Relaxed structures from a DFT study of a free-standing (100) film of 6 cation layers cut from β (C2/m) Ga2O3; indexed on a 12.2 × 3.0 × 5.8 Å cell, 2×1 cell, bare, doped with 1 Si for Ga and 1 N for O per 35 Å² cell

They can include metastable forms, forms that only their symmetry keeps from distorting, and reference structures, such as a clean host or a free molecule. Many lattices were held, and may come from another functional. Learned potentials proposed many of the starting structures, and made any amorphous part.

A film (23 Ga, 1 N, 35 O and 1 Si atoms), relaxed in r2SCAN+rVV10:
60
Lattice="6.0842 0 0 0 5.8131 0 0 0 29.9" pbc="T T F"
O 1.484 1.646 7.003
O 4.526 1.646 7.003
O 1.483 4.156 7.019
O 4.525 4.156 7.019
Ga 3.004 2.899 7.272
Ga 6.046 2.899 7.272
Ga 1.482 5.812 7.885
Ga 4.524 5.812 7.885
O 3.004 0.007 8.95
O 6.046 0.007 8.95
O 3.004 2.876 9.167
O 6.046 2.876 9.167
Ga 1.482 2.905 10.191
Ga 4.524 2.905 10.191
Ga 3.003 5.725 10.9
Ga 6.045 5.725 10.9
O 1.482 4.522 11.04
O 4.524 4.522 11.041
O 1.482 1.283 11.095
O 4.524 1.283 11.096
O 3.002 0.126 12.928
O 6.046 0.126 12.928
O 3.002 2.724 12.986
O 6.044 2.724 12.986
Ga 1.48 1.501 13.102
Ga 4.522 1.501 13.102
Ga 3.001 4.332 13.876
Ga 6.044 4.332 13.876
O 1.481 4.364 14.918
O 4.523 4.366 14.916
O 1.481 1.399 15.032
O 4.523 1.396 15.03
Ga 3.002 1.433 16.072
Ga 6.043 1.433 16.072
Ga 1.48 4.261 16.846
Ga 4.522 4.276 16.845
O 3.009 3.038 16.969
O 6.037 3.038 16.969
O 3.004 5.639 17.017
O 6.043 5.638 17.017
O 1.482 4.477 18.841
O 1.483 1.234 18.904
O 4.524 4.495 18.861
O 4.525 1.193 18.965
Ga 2.988 0.022 19.059
Ga 6.063 0.021 19.059
Ga 4.526 2.85 19.725
Ga 1.484 2.853 19.767
O 3.02 2.928 20.733
O 6.031 2.928 20.733
O 0.081 5.749 21.066
O 2.885 5.748 21.067
Si 1.483 0.001 22.041
Ga 4.526 5.661 22.095
Ga 2.993 2.738 22.634
Ga 6.065 2.744 22.634
N 1.485 1.542 22.82
O 1.48 4.332 22.787
O 4.528 1.513 22.853
O 4.525 3.999 22.897

A film (23 Ga, 1 N, 35 O and 1 Si atoms), relaxed in r2SCAN+rVV10:
60
Lattice="6.0842 0 0 0 5.8131 0 0 0 29.9" pbc="T T F"
O 1.477 1.611 6.984
O 4.519 1.611 6.984
O 1.477 4.121 7.001
O 4.519 4.121 7.001
Ga 2.997 2.863 7.254
Ga 6.039 2.863 7.254
Ga 1.476 5.777 7.866
Ga 4.519 5.777 7.866
O 2.998 5.789 8.931
O 6.04 5.789 8.931
O 6.041 2.847 9.15
O 2.999 2.847 9.15
Ga 1.478 2.883 10.174
Ga 4.52 2.883 10.174
Ga 3 5.705 10.879
Ga 6.042 5.705 10.881
O 1.479 4.5 11.023
O 4.521 4.5 11.024
O 1.478 1.26 11.075
O 4.524 1.26 11.076
O 3.001 0.106 12.903
O 6.045 0.105 12.911
O 3.002 2.701 12.953
O 6.045 2.699 12.972
Ga 1.483 1.478 13.084
Ga 4.521 1.478 13.083
Ga 3.004 4.308 13.84
Ga 6.045 4.31 13.855
O 1.489 4.343 14.887
O 4.519 4.344 14.886
O 1.493 1.377 15.013
O 4.515 1.375 15.01
Ga 6.045 1.419 16.035
Ga 3.004 1.402 16.073
Ga 1.49 4.245 16.81
Ga 4.523 4.257 16.813
O 6.042 3.025 16.924
O 3.012 3.016 16.959
O 3.013 5.61 17.019
O 6.046 5.616 16.966
O 1.47 1.223 18.82
O 1.457 4.451 18.803
O 4.563 4.464 18.833
O 4.558 1.191 18.898
Ga 6.069 0.004 18.981
Ga 2.999 0.008 19.106
Ga 1.488 2.825 19.683
Ga 4.545 2.829 19.683
O 3.016 2.855 20.699
O 6.059 2.867 20.729
N 2.91 5.736 21.024
O 0.085 5.747 21.082
Si 1.516 5.747 21.946
Ga 4.484 5.75 22.01
Ga 6.029 2.848 22.601
Ga 3.058 2.85 22.561
O 1.471 1.465 22.781
O 1.471 4.223 22.793
O 4.548 1.6 22.902
O 4.549 4.094 22.916

A film (23 Ga, 1 N, 35 O and 1 Si atoms), relaxed in r2SCAN+rVV10:
60
Lattice="6.0842 0 0 0 5.8131 0 0 0 29.9" pbc="T T F"
O 1.524 1.601 6.977
O 4.566 1.601 6.978
O 1.524 4.112 6.994
O 4.566 4.112 6.995
Ga 0.003 2.855 7.246
Ga 3.045 2.855 7.246
Ga 1.524 5.767 7.86
Ga 4.566 5.767 7.861
O 0.003 5.776 8.925
O 3.044 5.776 8.925
O 0.003 2.83 9.141
O 3.044 2.83 9.141
Ga 1.523 2.861 10.164
Ga 4.565 2.858 10.164
Ga 0.001 5.675 10.876
Ga 3.045 5.675 10.876
O 1.523 4.478 11.012
O 4.565 4.475 11.011
O 1.523 1.24 11.072
O 4.565 1.238 11.069
O 3.049 0.076 12.901
O 6.079 0.077 12.901
O 3.046 2.684 12.969
O 6.081 2.684 12.969
Ga 1.522 1.458 13.064
Ga 4.564 1.455 13.071
Ga 3.053 4.29 13.869
Ga 6.073 4.29 13.868
O 1.521 4.337 14.89
O 4.563 4.322 14.934
O 1.521 1.336 14.981
O 4.563 1.345 15.001
Ga 0.007 1.379 16.024
Ga 3.035 1.379 16.024
Ga 1.52 4.228 16.809
O 0.033 2.98 16.917
O 3.008 2.98 16.917
Ga 4.562 4.174 16.889
O 0.011 5.617 17.018
O 3.029 5.617 17.018
O 1.52 4.396 18.853
N 4.562 4.372 18.89
O 1.52 1.112 18.987
O 4.562 1.39 18.99
Ga 3.078 5.727 19.033
Ga 6.045 5.728 19.033
Ga 1.52 2.77 19.681
Si 4.562 2.87 19.724
O 3.169 2.84 20.67
O 5.955 2.84 20.67
O 3.053 5.738 21.004
O 6.071 5.738 21.004
Ga 1.52 5.748 22.007
Ga 4.562 5.745 22.053
Ga 3.058 2.842 22.612
Ga 6.066 2.842 22.612
O 1.52 1.611 22.829
O 1.52 4.073 22.835
O 4.562 1.589 22.919
O 4.562 4.088 22.923

A film (23 Ga, 1 N, 35 O and 1 Si atoms), relaxed in r2SCAN+rVV10:
60
Lattice="6.0842 0 0 0 5.8131 0 0 0 29.9" pbc="T T F"
O 1.493 1.653 6.985
O 4.535 1.653 6.985
O 1.493 4.164 7.002
O 4.535 4.164 7.002
Ga 3.014 2.907 7.254
Ga 6.056 2.907 7.254
Ga 1.492 0.006 7.867
Ga 4.534 0.006 7.868
O 3.013 0.014 8.933
O 6.056 0.014 8.933
O 3.014 2.881 9.15
O 6.056 2.882 9.149
Ga 1.493 2.912 10.173
Ga 4.535 2.91 10.174
Ga 3.016 5.73 10.882
Ga 6.057 5.729 10.884
O 1.494 4.529 11.022
O 4.536 4.528 11.021
O 1.494 1.292 11.08
O 4.538 1.289 11.078
O 3.019 0.128 12.905
O 6.059 0.127 12.911
O 3.023 2.728 12.975
O 6.057 2.727 12.986
Ga 1.499 1.505 13.083
Ga 4.538 1.5 13.085
Ga 3.022 4.338 13.861
Ga 6.06 4.338 13.872
O 1.504 4.379 14.899
O 4.537 4.391 14.913
O 1.505 1.389 15.006
O 4.534 1.37 15.016
Ga 6.064 1.418 16.039
Ga 3.017 1.42 16.057
Ga 1.499 4.233 16.828
Ga 4.547 4.251 16.841
O 3.028 3.042 16.914
O 6.058 3.038 16.886
O 0.028 5.641 17.016
O 2.975 5.649 17.056
O 4.58 1.276 18.83
O 4.567 4.509 18.804
O 1.482 1.38 18.92
O 1.458 4.311 18.851
Ga 3.068 0.101 19.039
Ga 6.057 0.057 19.01
Ga 4.5 2.883 19.745
Si 1.526 2.858 19.752
O 0.106 2.879 20.621
N 2.911 2.889 20.653
O 0.008 5.757 20.922
O 3.025 5.771 20.938
Ga 1.512 5.766 22.03
Ga 4.564 5.769 21.992
Ga 3.013 2.864 22.521
Ga 0.011 2.866 22.61
O 4.578 1.619 22.813
O 4.578 4.11 22.822
O 1.489 1.597 22.901
O 1.491 4.13 22.915

A film (23 Ga, 1 N, 35 O and 1 Si atoms), relaxed in r2SCAN+rVV10:
60
Lattice="6.0842 0 0 0 5.8131 0 0 0 30" pbc="T T F"
O 1.525 1.647 7.015
O 4.567 1.647 7.016
O 1.525 4.156 7.033
O 4.567 4.157 7.033
Ga 0.004 2.9 7.286
Ga 3.046 2.9 7.286
Ga 1.525 0 7.896
Ga 4.567 0 7.898
O 0.005 0.009 8.963
O 3.045 0.009 8.963
O 0.003 2.876 9.18
O 3.046 2.876 9.18
Ga 1.524 2.912 10.2
Ga 4.566 2.906 10.204
Ga 0.002 5.724 10.914
Ga 3.048 5.724 10.914
O 4.567 4.524 11.047
O 1.526 1.292 11.111
O 4.568 1.286 11.106
O 1.525 4.527 11.05
O 3.056 0.125 12.939
O 6.083 0.126 12.938
O 3.06 2.735 13.012
O 6.08 2.735 13.012
Ga 1.527 1.514 13.098
Ga 4.569 1.5 13.113
Ga 3.063 4.341 13.91
Ga 6.079 4.341 13.91
O 1.529 4.384 14.924
O 1.529 1.395 15.005
O 4.571 1.374 15.049
O 4.571 4.393 14.986
Ga 0.024 1.424 16.059
Ga 3.035 1.424 16.059
Ga 1.528 4.255 16.845
O 0.029 3.032 16.936
O 3.028 3.032 16.936
Ga 4.57 4.225 16.935
O 0.11 5.681 17.078
O 2.949 5.681 17.078
N 4.571 4.552 18.872
O 4.571 1.321 18.985
O 1.53 4.252 18.951
Ga 3.118 0.027 19.064
Ga 6.023 0.028 19.064
O 1.53 1.344 19.073
Ga 4.572 2.957 19.73
Si 1.53 2.828 19.8
O 0.16 2.865 20.732
O 2.9 2.865 20.732
O 0.04 5.777 21.034
O 3.02 5.777 21.034
Ga 4.572 5.777 22.019
Ga 1.53 5.775 22.111
Ga 0.03 2.865 22.663
Ga 3.033 2.865 22.663
O 4.574 1.631 22.867
O 4.573 4.101 22.851
O 1.532 1.616 22.985
O 1.531 4.12 22.981

A film (23 Ga, 1 N, 35 O and 1 Si atoms), relaxed in r2SCAN+rVV10:
60
Lattice="6.0842 0 0 0 5.8131 0 0 0 29.9" pbc="T T F"
O 1.541 1.62 6.991
O 4.572 1.62 6.991
O 1.538 4.137 7.014
O 4.575 4.137 7.014
Ga 0.014 2.873 7.245
Ga 3.056 2.877 7.258
Ga 1.548 5.791 7.89
Ga 4.567 5.791 7.89
O 0.015 5.812 8.937
O 3.057 5.799 8.98
O 0.014 2.841 9.133
O 3.056 2.853 9.154
Ga 1.527 2.884 10.159
Ga 4.585 2.885 10.16
Ga 0.013 5.723 10.875
O 1.502 4.495 11.014
O 4.609 4.495 11.015
Ga 3.055 5.672 10.968
O 1.524 1.293 11.112
O 4.59 1.293 11.112
O 0.015 0.076 12.948
N 3.057 0.053 12.988
Ga 1.568 1.406 13.112
Ga 4.547 1.405 13.112
O 0.015 2.629 13.076
O 3.057 2.901 13.108
Ga 0.014 4.276 13.818
Si 3.057 4.379 13.856
O 1.665 4.354 14.819
O 4.448 4.355 14.819
O 1.539 1.406 15.062
O 4.574 1.406 15.062
Ga 0.015 1.447 16.054
Ga 3.057 1.448 16.07
Ga 1.553 4.281 16.806
Ga 4.562 4.281 16.806
O 0.015 3.094 16.871
O 3.057 3.053 16.974
O 0.014 5.628 16.965
O 3.056 5.637 17.004
O 1.526 4.487 18.826
O 4.583 4.487 18.826
O 1.526 1.244 18.864
O 4.581 1.244 18.864
Ga 0.011 0.03 19.017
Ga 3.053 0.041 19.021
Ga 1.53 2.86 19.718
Ga 4.573 2.86 19.718
O 0.01 2.89 20.744
O 3.052 2.889 20.741
O 0.011 5.765 20.969
O 3.053 5.765 20.967
Ga 1.531 5.771 22.034
Ga 4.574 5.771 22.034
Ga 0.009 2.87 22.638
Ga 3.051 2.87 22.637
O 1.532 1.615 22.896
O 4.573 1.615 22.896
O 1.531 4.122 22.909
O 4.572 4.122 22.909

A film (23 Ga, 1 N, 35 O and 1 Si atoms), relaxed in r2SCAN+rVV10:
60
Lattice="6.0842 0 0 0 5.8131 0 0 0 29.9" pbc="T T F"
O 1.519 1.643 7.019
O 4.563 1.642 7.004
O 1.52 4.151 7.037
O 4.563 4.152 7.02
Ga 3.044 2.895 7.283
Ga 6.08 2.896 7.284
Ga 1.521 5.808 7.898
Ga 4.561 5.808 7.883
O 3.047 0.003 8.955
O 6.077 0.003 8.957
O 3.053 2.87 9.178
O 6.072 2.872 9.182
Ga 1.521 2.906 10.187
Ga 4.562 2.896 10.226
Ga 3.042 5.733 10.905
Ga 6.081 5.72 10.9
O 1.527 4.523 11.03
O 1.526 1.279 11.08
O 4.553 1.277 11.135
O 4.555 4.518 11.071
O 0.032 0.11 12.907
O 0.022 2.736 12.924
O 3.005 0.125 12.952
O 3.011 2.699 13.02
Ga 1.5 1.489 13.08
Ga 4.575 1.496 13.173
Ga 6.079 4.321 13.84
Ga 3.029 4.323 13.855
O 4.56 4.337 14.894
O 1.506 4.361 14.91
O 1.399 1.401 15.128
N 4.678 1.383 15.071
Ga 3.092 1.397 16.01
Si 6.059 1.418 15.997
Ga 1.534 4.226 16.8
Ga 4.519 4.198 16.778
O 0.016 2.89 16.856
O 0.034 5.792 16.931
O 3.015 2.995 16.967
O 3.024 5.598 16.996
O 4.615 4.457 18.744
O 1.47 4.464 18.774
O 1.527 1.231 18.9
O 4.559 1.229 18.878
Ga 3.04 0.039 18.976
Ga 0.002 0.052 18.987
Ga 1.52 2.859 19.71
Ga 4.567 2.857 19.699
O 3.048 2.914 20.719
O 6.081 2.888 20.73
O 3.046 5.735 20.927
O 6.082 5.742 20.941
Ga 1.523 5.757 21.996
Ga 4.563 5.757 22.003
Ga 0 2.861 22.622
Ga 3.044 2.864 22.618
O 1.526 1.602 22.859
O 4.56 1.602 22.865
O 1.523 4.114 22.889
O 4.563 4.114 22.896

A film (23 Ga, 1 N, 35 O and 1 Si atoms), relaxed in r2SCAN+rVV10:
60
Lattice="6.0842 0 0 0 5.8131 0 0 0 30" pbc="T T F"
O 1.525 1.652 7.02
O 4.566 1.654 7.032
O 1.527 4.156 7.031
O 4.563 4.155 7.035
Ga 0.005 2.905 7.304
Ga 3.043 2.903 7.307
Ga 1.528 0 7.883
Ga 4.563 5.811 7.887
O 0.007 0.005 8.943
O 3.042 0.008 8.959
O 0.012 2.904 9.198
O 3.039 2.881 9.206
Ga 4.571 2.823 10.249
Ga 1.523 2.953 10.231
Ga 6.035 5.737 10.875
Ga 3.108 5.76 10.906
O 4.561 4.446 11.123
O 1.531 4.598 11.074
N 4.602 1.231 11.224
O 1.485 1.36 11.238
O 2.998 0.139 13.106
Ga 4.521 1.512 13.105
Ga 1.518 1.474 13.163
O 3.007 2.72 13.189
O 0.024 2.868 13.245
O 0.055 5.758 13.174
Ga 3.041 4.35 13.924
Si 0.02 4.333 13.987
O 1.393 4.348 14.94
O 4.705 4.358 14.906
O 1.499 1.386 15.109
O 4.58 1.388 15.066
Ga 3.048 1.433 16.067
Ga 6.073 1.436 16.122
O 3.05 3.069 16.925
Ga 1.51 4.263 16.896
Ga 4.579 4.27 16.889
O 6.079 3.034 17.045
O 3.05 5.629 17.024
O 6.079 5.635 17.08
O 1.529 1.24 18.939
O 4.558 1.243 18.942
O 1.534 4.48 18.892
O 4.553 4.484 18.897
Ga 0 0.044 19.089
Ga 3.045 0.036 19.081
Ga 1.524 2.856 19.792
Ga 4.564 2.859 19.792
O 0.002 2.889 20.812
O 3.043 2.888 20.817
O 0.002 5.762 21.035
O 3.043 5.762 21.037
Ga 1.524 5.77 22.103
Ga 4.564 5.77 22.101
Ga 0.002 2.869 22.709
Ga 3.043 2.869 22.71
O 1.522 1.613 22.966
O 4.565 1.613 22.965
O 1.522 4.121 22.98
O 4.565 4.121 22.979
